Task: estimate the transition-state theory on r²SCAN+rVV10 result for the reaction O-H* + RuCpEt(CO)2 → O-Ru(C5H5)(CO)2* + C2H6 (RuCpEt(CO)2 = dicarbonyl(cyclopentadienyl)(ethyl)ruthenium) on a-SiO<sub>2</sub> with an OH site density of 4.1 sites/nm² (A = 1.45 nm², P = 10 Pa) (remark: this method missed its lab check on sticking probabilities; an approximate top, which may be no true saddle; one patch of a glass that a learned potential made; the slab has a lower form).
Answer: Arrhenius activation energy at 250 °C, relative to the adsorbed state 1.07 eV, log10 A (s⁻¹), reaction from the adsorbed state, 250 °C 14.1, base-10 logarithm of the unimolecular rate constant from the adsorbed state in s⁻¹ at 250 °C 3.8, log10 of the rate constant of the reverse reaction in s⁻¹ at 250 °C -2.2 and log10 of the reaction probability at 250 °C -6.1